DFT results

transition-state theory on rev-vdW-DF2//r²SCAN+rVV10 gives the reaction [C5H7O2]* + HfCp(NMe2)3 → NMe2* + [C5H7O2]Hf(C5H5)(NMe2)2* (HfCp(NMe2)3 = (cyclopentadienyl)tris(dimethylamido)hafnium) at a full inhibitor layer of acetylacetone (enol) (bound by Hacac → C5H7O2* + ½ H2; 2.7 per nm²) on bare Cu(111) surface (1.48 nm² surface unit cell, gas-phase pressure of 10 Pa) (remark: not checked against measurements; a product has no bond to the surface, and might desorb; an unconfirmed saddle; with estimated vibrations) a log10(r<sub>net</sub> / s⁻¹) per site at 150 °C, competing reactions neglected of -14.3, a log10(r<sub>net</sub> / s⁻¹) per site at 250 °C, competing reactions neglected of -12.1 and a log10(r<sub>net</sub> / s⁻¹) per site at 350 °C, competing reactions neglected of -10.5.
transition-state theory on optB88-vdW//r²SCAN+rVV10 predicts that the reaction Mo(CO)6 → MoC6O6(NH2)* (in which the surface's Si-N bond parts, with what it took from the surface in brackets) at a full inhibitor layer of acetylacetone (enol) (bound by Hacac + NH2* → C5H7O2* + NH3; 3.4 per nm²) on amorphous Si3N4 with 4.3 NH2 and 4.3 NH per nm² (1.16 nm² cell, gas at 10 Pa) (remark: not checked against measurements; from a constrained structure, not a true saddle; its edge-sharing tetrahedra may be unusually reactive; one patch of a glass that a learned potential made; the final products' energy is unknown; the slab has a lower form; with estimated vibrations) has a log10(r<sub>net</sub> / s⁻¹) per site at 150 °C, competing reactions neglected of -46.7, a log10(r<sub>net</sub> / s⁻¹) per site at 250 °C, competing reactions neglected of -37.8 and a log10(r<sub>net</sub> / s⁻¹) per site at 350 °C, competing reactions neglected of -31.8.
transition-state theory on rev-vdW-DF2//r²SCAN+rVV10 gives the reaction HfCl4 → HfCl4* (between the inhibitors) at a full inhibitor layer of ethanol (bound by EtOH → C2H5O* + ½ H2; 5.7 per nm²) on bare Ru(0001) (1.57 nm² cell, gas at 10 Pa) (remark: not checked against measurements; from a constrained structure, not a true saddle; the inhibitors move aside, over an unknown barrier; the top may be a constrained point on the way into the layer; with estimated vibrations) a log10(r<sub>net</sub> / s⁻¹) per site at 150 °C, competing reactions neglected of -1.7, a log10(r<sub>net</sub> / s⁻¹) per site at 250 °C, competing reactions neglected of -1.5 and a log10(r<sub>net</sub> / s⁻¹) per site at 350 °C, competing reactions neglected of -1.4.
transition-state theory on ωB97M-V//r²SCAN+rVV10 predicts that the reaction O-H* + Hf(MeCp)2Me2 → O-Hf(MeCp)Me2* + MeCpH (Hf(MeCp)2Me2 = dimethylbis(methylcyclopentadienyl)hafnium) on methylated a-SiO<sub>2</sub> (SiOCH model) with 2.8 Si-CH<sub>3</sub> and 1.4 OH per nm² (1.45 nm² surface unit cell, gas-phase pressure of 10 Pa) (remark: r2SCAN+rVV10 missed its lab check on sticking probabilities; one patch of a glass that a learned potential made; the slab may have a lower form; with estimated vibrations) has a log10(r<sub>net</sub> / s⁻¹) per site at 150 °C, competing reactions neglected of -9.4, a log10(r<sub>net</sub> / s⁻¹) per site at 250 °C, competing reactions neglected of -8.1, a log10(r<sub>net</sub> / s⁻¹) per site at 350 °C, competing reactions neglected of -7.2 and a log10(r<sub>net</sub> / s⁻¹) per site at 450 °C, competing reactions neglected of -6.6.